Computed values

DFT-PBEsol gives monoclinic Al7Ba2CdIr2 [P2/m] an elastic Debye temperature θD of 272.5 K.

DFT-r2SCAN gives orthorhombic In2Ir2MgNiZr3 [Amm2] an elastic Debye temperature θD of 283.2 K.